Computed values

According to vdW-DF-cx, ZrHf₂CN₂ [#107] has a calculated electronic band gap of 0.00 eV.